{"formula": "palladium titanium telluride PdTiTe2", "sg": "P2_1/c", "xc": "r²SCAN+rVV10", "bulk elastic modulus [GPa]": 33}
{"formula": "rubidium copper oxide RbCuO2", "sg": "Cmcm", "xc": "r²SCAN+U", "bulk elastic modulus [GPa]": 38}
{"formula": "magnesium niobium boride MgNb2B6", "sg": "P6/mmm", "xc": "r²SCAN", "bulk elastic modulus [GPa]": 250}
{"formula": "thorium iron boride Th2FeB10", "sg": "Pbam", "xc": "r²SCAN", "bulk elastic modulus [GPa]": 216}
{"formula": "Mg-In compound Mg7In2", "sg": "P-31m", "xc": "r²SCAN", "bulk elastic modulus [GPa]": 43}
{"formula": "K1 O8 P2 Ta1", "sg": "C2/m", "xc": "r²SCAN+rVV10", "bulk elastic modulus [GPa]": 39}
{"formula": "copper cadmium gallium telluride CuCd2GaTe4", "sg": "I-4", "xc": "r²SCAN+rVV10", "bulk elastic modulus [GPa]": 49}
{"formula": "silver cadmium chloride Ag6CdCl8", "sg": "Fm-3m", "xc": "r²SCAN+rVV10", "bulk elastic modulus [GPa]": 46}
{"formula": "chromium nitride Cr5N6", "sg": "P6_3/mcm", "xc": "r²SCAN", "bulk elastic modulus [GPa]": 254}
{"formula": "Ta-Nb-V compound Ta4Nb3V", "sg": "P4/mmm", "xc": "r²SCAN", "bulk elastic modulus [GPa]": 181}
{"formula": "Ir-Pt compound IrPt5", "sg": "C2/m", "xc": "r²SCAN", "bulk elastic modulus [GPa]": 287}
{"formula": "Ba7In2Se6F8", "sg": "C2/m", "xc": "r²SCAN", "bulk elastic modulus [GPa]": 42}
{"formula": "lutetium cobalt gallium germanide Lu2CoGa4Ge2", "sg": "I4/mmm", "xc": "r²SCAN", "bulk elastic modulus [GPa]": 97}
{"formula": "Cu1 P3 Si2", "sg": "Cc", "xc": "r²SCAN+rVV10", "bulk elastic modulus [GPa]": 108}
{"formula": "Ac-Mg-Ga compound AcMgGa2", "sg": "Pnma", "xc": "GGA-PBEsol", "bulk elastic modulus [GPa]": 59}
{"formula": "As2 Ge1 Sc5", "sg": "Pnma", "xc": "r²SCAN+rVV10", "bulk elastic modulus [GPa]": 91}
{"formula": "titanium ruthenium oxide Ti3RuO8", "sg": "Immm", "xc": "r²SCAN", "bulk elastic modulus [GPa]": 242}
{"formula": "VTe7S8O32", "sg": "P1", "xc": "r²SCAN", "bulk elastic modulus [GPa]": 32}
{"formula": "radium vanadium oxide RaV4O10", "sg": "P-1", "xc": "r²SCAN+U", "bulk elastic modulus [GPa]": 97}
{"formula": "K3Cr(O2)4", "sg": "I-42m", "xc": "r²SCAN", "bulk elastic modulus [GPa]": 40}
{"formula": "pyrochlore-type PbTcO3", "xc": "r²SCAN", "bulk elastic modulus [GPa]": 162}
{"formula": "Ge2 Hf3 Ni4 Si2", "sg": "Immm", "xc": "r²SCAN", "bulk elastic modulus [GPa]": 181}
{"formula": "Sr-Cu-Ga compound SrCuGa", "sg": "P2_13", "xc": "r²SCAN+rVV10", "bulk elastic modulus [GPa]": 54}
{"formula": "erbium tantalum carbide ErTa3C4", "sg": "Cmmm", "xc": "r²SCAN", "bulk elastic modulus [GPa]": 284}